Calculated properties

r2SCAN meta-GGA predicts that hexagonal SrLa2Au6 (space group P6/mmm) has an Im ε_inter at ħω = 0.5 eV of 48, an Im ε_inter at ħω = 0.75 eV of 35, an Im ε_inter at ħω = 1 eV of 24, an Im ε_inter at ħω = 1.25 eV of 19, an Im ε_inter at ħω = 1.5 eV of 17 and an Im ε_inter at ħω = 2 eV of 8.6.

r2SCAN meta-GGA predicts that SrPd4As2 (space group Cmmm) has an Im ε_inter at ħω = 3 eV of 11 and an Im ε_inter at ħω = 5 eV of 4.8.

r2SCAN meta-GGA predicts that monoclinic Ba5Au2Zn5 (space group C2/m) has an Im ε_inter at ħω = 3 eV of 4.1 and an Im ε_inter at ħω = 5 eV of 3.3.

r2SCAN meta-GGA predicts that tetragonal CaLa2Pd9 (space group P4/mmm) has an Im ε_inter at ħω = 3 eV of 16 and an Im ε_inter at ħω = 5 eV of 11.

r2SCAN meta-GGA predicts that tetragonal MnFe4 (space group I4/m) has an Im ε_inter at ħω = 3 eV of 15 and an Im ε_inter at ħω = 5 eV of 6.4.

r2SCAN meta-GGA gives Sn2AsP (space group R-3m) an Im ε_inter at ħω = 0.5 eV of 6.7, an Im ε_inter at ħω = 0.75 eV of 1.8, an Im ε_inter at ħω = 1 eV of 1.1, an Im ε_inter at ħω = 1.25 eV of 2.4, an Im ε_inter at ħω = 1.5 eV of 9.5 and an Im ε_inter at ħω = 2 eV of 49.

r2SCAN meta-GGA gives hexagonal Ti3MnPd2Al3 (space group P-62m) an Im ε_inter at ħω = 0.5 eV of 38, an Im ε_inter at ħω = 0.75 eV of 32, an Im ε_inter at ħω = 1 eV of 30, an Im ε_inter at ħω = 1.25 eV of 32, an Im ε_inter at ħω = 1.5 eV of 28 and an Im ε_inter at ħω = 2 eV of 27.

r2SCAN meta-GGA gives tetragonal MnPd7Te2 (space group I4/mmm) an Im ε_inter at ħω = 3 eV of 11 and an Im ε_inter at ħω = 5 eV of 4.6.

r2SCAN meta-GGA predicts that ThCuSi (space group P-6m2) has an Im ε_inter at ħω = 0.5 eV of 0.77, an Im ε_inter at ħω = 0.75 eV of 7.7, an Im ε_inter at ħω = 1 eV of 22, an Im ε_inter at ħω = 1.25 eV of 34, an Im ε_inter at ħω = 1.5 eV of 25 and an Im ε_inter at ħω = 2 eV of 19.

r2SCAN meta-GGA gives CaLaCu (space group Cmcm) an Im ε_inter at ħω = 3 eV of 5.5 and an Im ε_inter at ħω = 5 eV of 3.9.

r2SCAN meta-GGA predicts that tetragonal HfNi9Ge2 (space group P4/mmm) has an Im ε_inter at ħω = 3 eV of 13 and an Im ε_inter at ħω = 5 eV of 9.6.

r2SCAN meta-GGA gives cubic CaLa3N4 (space group Pm-3m) an Im ε_inter at ħω = 3 eV of 2.4 and an Im ε_inter at ħω = 5 eV of 4.6.

r2SCAN meta-GGA gives hexagonal BaSrPt8B2 (space group P6/mmm) an Im ε_inter at ħω = 0.5 eV of 42, an Im ε_inter at ħω = 0.75 eV of 35, an Im ε_inter at ħω = 1 eV of 32, an Im ε_inter at ħω = 1.25 eV of 37, an Im ε_inter at ħω = 1.5 eV of 26 and an Im ε_inter at ħω = 2 eV of 20.

r2SCAN meta-GGA predicts that hexagonal Cu3Ga (space group P63/mmc) has an Im ε_inter at ħω = 0.5 eV of 59, an Im ε_inter at ħω = 0.75 eV of 41, an Im ε_inter at ħω = 1 eV of 19, an Im ε_inter at ħω = 1.25 eV of 8.2, an Im ε_inter at ħω = 1.5 eV of 5.6 and an Im ε_inter at ħω = 2 eV of 4.1.

r2SCAN+rVV10 predicts that tetragonal SrAg2Sb2 (space group P4/nmm) has an Im ε_inter at ħω = 3 eV of 16 and an Im ε_inter at ħω = 5 eV of 5.9.

r2SCAN meta-GGA gives cubic ZrPt2Zn (space group Fm-3m) an Im ε_inter at ħω = 3 eV of 9.5 and an Im ε_inter at ħω = 5 eV of 12.

r2SCAN meta-GGA predicts that orthorhombic Pd5Si (space group Cmcm) has an Im ε_inter at ħω = 0.5 eV of 99, an Im ε_inter at ħω = 0.75 eV of 55, an Im ε_inter at ħω = 1 eV of 43, an Im ε_inter at ħω = 1.25 eV of 33, an Im ε_inter at ħω = 1.5 eV of 25 and an Im ε_inter at ħω = 2 eV of 18.

r2SCAN meta-GGA gives cubic BaSrZnIn (space group F-43m) an Im ε_inter at ħω = 3 eV of 4.5 and an Im ε_inter at ħω = 5 eV of 4.2.

r2SCAN meta-GGA predicts that tetragonal Ta2Nb2Ru (space group I4/mmm) has an Im ε_inter at ħω = 0.5 eV of 65, an Im ε_inter at ħω = 0.75 eV of 58, an Im ε_inter at ħω = 1 eV of 51, an Im ε_inter at ħω = 1.25 eV of 47, an Im ε_inter at ħω = 1.5 eV of 42 and an Im ε_inter at ħω = 2 eV of 29.

r2SCAN meta-GGA predicts that orthorhombic Ni5GeP2 (space group Immm) has an Im ε_inter at ħω = 3 eV of 8.7 and an Im ε_inter at ħω = 5 eV of 9.6.

r2SCAN meta-GGA gives cubic YMnFe4 (space group F-43m) an Im ε_inter at ħω = 0.5 eV of 47, an Im ε_inter at ħω = 0.75 eV of 38, an Im ε_inter at ħω = 1 eV of 44, an Im ε_inter at ħω = 1.25 eV of 33, an Im ε_inter at ħω = 1.5 eV of 27 and an Im ε_inter at ħω = 2 eV of 23.

r2SCAN meta-GGA gives BaCa3Rh (space group Imm2) an Im ε_inter at ħω = 0.5 eV of 52, an Im ε_inter at ħω = 0.75 eV of 48, an Im ε_inter at ħω = 1 eV of 33, an Im ε_inter at ħω = 1.25 eV of 18, an Im ε_inter at ħω = 1.5 eV of 13 and an Im ε_inter at ħω = 2 eV of 8.9.

r2SCAN meta-GGA gives TaW7 (space group R-3m) an Im ε_inter at ħω = 3 eV of 20 and an Im ε_inter at ħω = 5 eV of 19.

r2SCAN meta-GGA gives Y4Ir7Ge6 (space group Im-3m) an Im ε_inter at ħω = 0.5 eV of 31, an Im ε_inter at ħω = 0.75 eV of 16, an Im ε_inter at ħω = 1 eV of 5.6, an Im ε_inter at ħω = 1.25 eV of 8.5, an Im ε_inter at ħω = 1.5 eV of 11 and an Im ε_inter at ħω = 2 eV of 17.

r2SCAN meta-GGA predicts that Sc2Pt (space group P-62m) has an Im ε_inter at ħω = 0.5 eV of 38, an Im ε_inter at ħω = 0.75 eV of 18, an Im ε_inter at ħω = 1 eV of 20, an Im ε_inter at ħω = 1.25 eV of 23, an Im ε_inter at ħω = 1.5 eV of 19 and an Im ε_inter at ħω = 2 eV of 12.

r2SCAN+rVV10 predicts that rhombohedral Sn3TeSe8 (space group R-3m) has an Im ε_inter at ħω = 3 eV of 15 and an Im ε_inter at ħω = 5 eV of 9.9.

r2SCAN meta-GGA gives Nb4V2Mo3 (space group P-3m1) an Im ε_inter at ħω = 0.5 eV of 123, an Im ε_inter at ħω = 0.75 eV of 61, an Im ε_inter at ħω = 1 eV of 36, an Im ε_inter at ħω = 1.25 eV of 29, an Im ε_inter at ħω = 1.5 eV of 26 and an Im ε_inter at ħω = 2 eV of 26.

r2SCAN meta-GGA predicts that monoclinic VRh6Ir2 (space group C2/m) has an Im ε_inter at ħω = 3 eV of 21 and an Im ε_inter at ħω = 5 eV of 6.1.

r2SCAN meta-GGA gives Sc8C3OSe3 (space group R-3m) an Im ε_inter at ħω = 3 eV of 7.8 and an Im ε_inter at ħω = 5 eV of 8.2.

r2SCAN meta-GGA gives Mg5Pd6Si (space group Cmmm) an Im ε_inter at ħω = 0.5 eV of 79, an Im ε_inter at ħω = 0.75 eV of 30, an Im ε_inter at ħω = 1 eV of 16, an Im ε_inter at ħω = 1.25 eV of 9.3, an Im ε_inter at ħω = 1.5 eV of 6.0 and an Im ε_inter at ħω = 2 eV of 5.9.

r2SCAN meta-GGA predicts that orthorhombic BaAuZn2 (space group Cmcm) has an Im ε_inter at ħω = 0.5 eV of 58, an Im ε_inter at ħω = 0.75 eV of 51, an Im ε_inter at ħω = 1 eV of 33, an Im ε_inter at ħω = 1.25 eV of 24, an Im ε_inter at ħω = 1.5 eV of 23 and an Im ε_inter at ħω = 2 eV of 14.

r2SCAN meta-GGA predicts that RuAu5Zn6 (space group Cmmm) has an Im ε_inter at ħω = 3 eV of 12 and an Im ε_inter at ħω = 5 eV of 6.7.